DFT results

TaRuCo in P63/mmc, +1.5% uniaxial strain along [0001] by MACE-MPA-0 (machine-learned potential) -> energy relative to the unstrained cell 3.407 meV/atom, uniaxial stress, positive in tension 5.090 GPa
H6 Ir1 Na1 Pb1 in #156 by DSH+SOC -> theoretical smallest direct gap 3.544 eV
Cu1 Pd2 Sn1 in #139 by r2SCAN meta-GGA -> energy of formation -0.4 eV per atom
As2 Ca1 Cu2 in #139 by HSE06 hybrid DFT (remark: doubtful: it includes the strain energy of another functional's geometry) -> energy of formation -0.6 eV per atom
Ag1 In1 Sn1 in #46 by DFT (PBEsol) -> density of states within about 0.2 eV of the Fermi level 0.400 states/eV per atom, Drude plasma energy (mean over directions) 6.985 eV, resistivity times mean free path, ρλ (mean over directions) 10.82 10⁻¹⁶ Ω m²
ordered Cd<sub>0.6</sub>Hg<sub>0.4</sub>Te in #44 by HSE06 hybrid DFT -> theoretical smallest direct gap 0.777 eV, hole mass (harmonic mean over directions) 0.162 m_e
Si1 Ti1 W1 in #129, in the TiVSi lattice by DFT (PBEsol) -> density of states within about 0.2 eV of the Fermi level 0.514 states/eV per atom
MgCdF4 in I41md by DFT (PBEsol) -> energy of formation -2.8 eV per atom